First-principles data

| formula | symmetry | case | theory | remark | ΔH_f (E_F = E_VBM + E_g/2) [eV] |
|---|---|---|---|---|---|
| Ba3Sr3Sb2N2 | P63/mmc | O on Sb's site, site 2a at 0 0 0, in the growth that favours it most | r2SCAN+rVV10 with HSE06 band edges | - | 2.10 |
| Ba2In5P5 | Pnma | Ba vacancy, site 4c at 0.04 0.25 0.63, in the growth that favours it most | r2SCAN+rVV10 with HSE06 band edges | further charges may be stable | 0.68 |
| ErPO4 | I41/amd | Ho on Er's site, in the growth that favours it most | r2SCAN with HSE06 band edges | - | 0.02 |
| SrMgF4 | Cmc21 | point defect O_F, Wyckoff 4a (0, 0.08, 0.57), at the chemical potential limit that most favors the defect | r2SCAN with HSE06 band edges | further charges may be stable | 1.52 |
| α-SnSe | Pnma | Se vacancy, in the growth that favours it most | r2SCAN+rVV10 with HSE06 band edges | further charges may be stable | 1.43 |
| SrCuInS3 | P21/m | point defect Sn_In, under the most favorable growth conditions for the defect | r2SCAN with HSE06 band edges | - | 0.50 |
| NbO(AsO4) | P4/n | point defect As_i, under the most favorable growth conditions for the defect | r2SCAN with HSE06 band edges | further charges may be stable | 2.41 |
| Cs2Te2 | Pbam | point defect O_Te, under the most favorable growth conditions for the defect | r2SCAN+rVV10 with HSE06 band edges | further charges may be stable | 1.43 |
| SrAgP | P63/mmc | point defect Sr_Ag, under the most favorable growth conditions for the defect | r2SCAN with HSE06 band edges | - | 2.00 |
| CaGa2As2 | P63/mmc | point defect Ge_As, under the most favorable growth conditions for the defect | r2SCAN with HSE06 band edges | - | -0.30 |
| ZnBe3Se4 | P-43m | Be vacancy, in the growth that favours it most | r2SCAN with HSE06 band edges | - | 0.25 |
| ordered ZnGe0.5Si0.5P2 | I-4 | point defect Tb_Zn, 2c site at fractional coordinates (0, 0.5, 0.25), growth optimized for forming this defect | r2SCAN with HSE06 band edges | - | 2.37 |